{"compound": "additional magnesium atom in the amorphous Na2Si2O5 matrix", "system": "most stable site in each amorphous cell, cell-averaged", "method": "DD-PBE0 on r2SCAN geometries", "remark": "not checked against measurements; a learned potential made the glass; a charge between them is left out, as it didn't stay on the guest", "(0/2+) charge transition level above the VBM [eV]": 6.07}
{"compound": "antiferrodistortive STO", "system": "Ni substitutional on Ti (Ni(Ti)), charge -2, spin 1, about C4h symmetry, nucleus: Ni with 6 O at 2.04 Å, part of the defect and with the most spin", "method": "DD-PBE0 on HSE06 geometries", "remark": "not checked against measurements; some of the distortion may be the host's own", "nuclear quadrupole coupling constant e²qQ/h of ⁶¹Ni [MHz]": -0.01}
{"compound": "the reaction Al(N(CH3)2)3* → Al(N(CH3)2)2* + N(CH3)2* on Al-terminated D023-ZrAl3(110)", "method": "rev-vdW-DF2", "remark": "this method puts whole depositions too far uphill", "ΔE of reaction with adsorbates at infinite separation [eV]": -0.73}
{"compound": "zincblende cadmium telluride", "space_group": "F-43m, No. 216", "system": "Cd vacancy neighboring a F substitutional on Te (V(Cd)–F(Te)), charge -1, Cs symmetry, local vibrational mode: the highest of 2, an asymmetric Cd-F-Cd stretch", "method": "r²SCAN", "harmonic vibrational wavenumber [cm⁻¹]": 347, "harmonic wavenumber for a supercell of 64 lattice sites with single-k-point sampling [cm⁻¹]": 348}
{"compound": "product complex (PC) for the ligand exchange RhCl(PF3)2(g) + SiH2I2(g) → RhI(PF3)2(g) + SiH2ClI(g)", "system": "singlet state", "method": "PBE0-D3(BJ)//ωB97X-D3(BJ)", "remark": "not checked against measurements", "enthalpy relative to the separated reactants at 298 K [kJ/mol]": -154.7}
{"compound": "the aqueous oxidation of the Ge-Ge bond of GeH2(GeH3)-GeH3 (a cluster model of germanium) by HO2⁻", "system": "1 further explicit water, etchant at 1 mol/L, one-step oxidation", "method": "r2SCAN-D4/SMD//B3LYP-D4", "remark": "this method missed its lab check; with so few waters the separated reactants lie too high, so the etchant seems too reactive", "Gibbs energy change ΔG for forming the prereaction complex from the separated reactants at 25 °C [kJ/mol]": 26.8, "ΔGTS relative to separated reactants, 2 Ge-O bond formations, Ge-Ge scission and O-O scission, 25 °C [kJ/mol]": 70.7, "ΔGPC relative to isolated reactants (T = 25 °C) [kJ/mol]": -319.9}
{"compound": "Si(001) with an overlayer of SiO2 (model 2)", "system": "Si atom (bonded to 4 O at 1.62 to 1.65 Å; 3.9 Å from the defect's centre; 2.3 Å into the amorphous SiO2 from the other interface) at interstitial H (charge +1; 5.4 Å into the amorphous SiO2 from the interface) in a stack", "method": "PBEsol ΔSCF on HSE06 geometries", "remark": "atoms' shifts narrowly missed their lab check; one small model of the interface; the frozen core made Si's shifts 12% too large in test molecules; includes this model's interface dipole", "Si 2p XPS chemical shift from the mean binding energy inside the defect-free silicon [eV]": 4.66, "initial-state contribution to the Si 2p core-level shift relative to the mean line position inside the defect-free Si [eV]": 2.58, "Si 2p XPS shift, screening part (ref. average peak position inside defect-free silicon) [eV]": 2.08}
{"compound": "zincblende boron phosphide", "space_group": "F-43m, No. 216", "system": "H substitutional on P (H(P)), q = +2, with off-site relaxation of the hydrogen atom", "method": "HSE", "remark": "from a small supercell, whose images affect the defect strongly", "d(H–B) for the nearest B atom among the neighbours of H and of its original site [Å]": 1.25, "H–B stretching force constant for the nearest B among the neighbors of H and of its initial site [eV/Å²]": 14.1, "d(H–B) for the 2nd–4th closest B neighboring H or its starting site [Å]": 2.63, "k_stretch(H–B) for the 2nd–4th closest B to H among those adjacent to it or to its initial site [eV/Å²]": -0.5}
{"compound": "zincblende aluminum antimonide", "system": "I substitutional on Sb (I(Sb)), chemical potentials referenced to the elemental phases", "method": "rev-vdW-DF2 with HSE06 band edges", "remark": "not checked against measurements", "energy of defect formation with the Fermi level at the gap centre [eV]": 1.56, "favored charge state for the Fermi level at the gap center [e]": 2}
{"compound": "zinc blende ZnO doped with 16.7% Ca on the cation sites", "system": "stress-free, Zn40Ca8O48 SQS supercell, one configuration", "method": "GGA-PBEsol", "remark": "not checked against measurements", "ΔE relative to wurtzite [meV per formula unit]": 28.5}
{"compound": "H2O(ads) → OH(ads) + H(ads) on Ru(0001) at a CH2CHCHCH2 precoverage of 2.0 nm⁻²", "system": "1.02 nm² of surface per periodic cell", "method": "RPBE//rev-vdW-DF2", "activation energy from the adsorbed reactant [eV]": 0.74, "activation energy of the reverse reaction from the separately adsorbed products [eV]": 1.01, "change in apparent activation energy relative to the clean surface, both measured from the gas phase [eV]": 0.03}
{"compound": "single Nb adatom at an A step (with a square microfacet) of Al(111)", "method": "r2SCAN+rVV10", "remark": "the adatom is metastable, as it's lower once it enters or rearranges the surface; functionals disagree on its spin", "distance to the closest Al atom at the foot of the step [Å]": 2.62, "Hirshfeld spin moment, absolute value, at the step's foot [μ_B]": 1.23}